## Li2NiO2, (0001) film, about 10 Å thick
HSE results
ionization potential: 4.0 eV

## CuO2Br [R-3m], (11-20) surface, 6.3 Å film
HISS results
maximum spin magnetic moment on a single atom: 0.815 μB

## CuBaAs(001) surface [P2_13, cubic], 9.9 Å thick film
AM05 results
ionization potential: 2.5 eV

## Y3IrNi2Al3 [P31m], neutral Al vacancy, 27-atom cell
HSE results
average DOS within approximately ±0.4 eV of the Fermi level: 0.581 states/eV per atom

## SnGe4S2Se3 [R3m], (11-20) surface, 7.8 Å film
r2SCAN-L results
remark: doubtful: the cells may differ in a second way, such as a distortion that only some of them made, so their differences needn't come from the stated change
electron affinity (EA): 3.9 eV

## FrHPo [Amm2]
HSE results
formation energy: -0.5 eV per atom

## Ga4Ba9(101) surface [I4/m, tetragonal], 10.4 Å thick film
r2SCAN+SOC results
average DOS within approximately ±0.2 eV of the Fermi level: 0.902 states/eV per atom

## HgPd5Se [P4/mmm, tetragonal], substitutional Te on the Se site, 1 in every 4 substituted
r²SCAN results
average DOS within approximately ±0.4 eV of the Fermi level: 0.351 states/eV per atom

## CsCl-type IrSc(110) surface, 11.3 Å thick film
r²SCAN results
computed Eg: 0.0 eV

## NiFeCaSi2 [I-4m2, tetragonal]
DFT-LDA results
average DOS within approximately ±0.4 eV of the Fermi level: 0.619 states/eV per atom

## HfZrAg [P4/nmm]
GGA-PBEsol results
formation energy: -0.1 eV per atom

## NiBa3O4 [R-3c, rhombohedral], substitutional Cu on the Ni site, 1 in every 4 substituted
r²SCAN results
total spin magnetic moment of the cell: 7 μB
maximum spin magnetic moment on a single atom: 1.401 μB

## Al2SbAs [Cmmm, orthorhombic]
PET-OMAD-S (machine-learned potential) results
formation energy: -0.2 eV per atom

## InBN2(110) surface [I-42d, tetragonal], 7.9 Å thick film
DFT-LDA results
ionization potential: 5.3 eV

## KAcCl4 [P4/mmm], Ba substituting for K, 1 in 4
HSE results
remark: doubtful: it includes the strain energy of another functional's geometry
substitutional energy: 0.7 eV

## Cs2PtI2Br2 [Pmm2]
HSE results
computed Eg: 2.8 eV

## Hf2AlN MAX phase [P63/mmc], neutral Al-on-Hf antisite, 32-atom cell
OFR2 results
average DOS within approximately ±0.4 eV of the Fermi level: 0.334 states/eV per atom

## Ni3Al [Pmmn], (100) surface, 8.1 Å film
SCAN+rVV10 results
average DOS within approximately ±0.2 eV of the Fermi level: 1.331 states/eV per atom

## GaAl6Sb7 [R3m], neutral Ga-on-Sb antisite (site 2 of 7), 42-atom cell, from the pure elements
GGA-PBEsol results
remark: doubtful
E_f: 1.8 eV

## Mo5W4Ta [P4/mmm, tetragonal]
GGA-PBEsol results
remark: without LO-TO splitting
highest Γ-point phonon frequency: 265 cm-1

## Sr2RhH5 [I4mm]
PBEsol+DMFT results
largest persistent d-electron local moment in the paramagnet: 0.033 μB
maximum instantaneous local moment of a d shell: 1.015 μB

## A15 V3Pt [Pm-3n], Sb substituting for Pt, 1 in 8
HSE results
average DOS within approximately ±0.4 eV of the Fermi level: 0.633 states/eV per atom

## Ru2LaSiAs(100) surface [I4mm, tetragonal], 8.4 Å thick film
SG4 results
average DOS within approximately ±0.2 eV of the Fermi level: 0.526 states/eV per atom

## Fe4Y3Si4 [I-43m, cubic], neutral vacancy on the Y sublattice, 33-atom supercell, referenced to the pure elements
MS-PBEl results
remark: doubtful: it includes the strain energy of another functional's geometry
E_f: 3.5 eV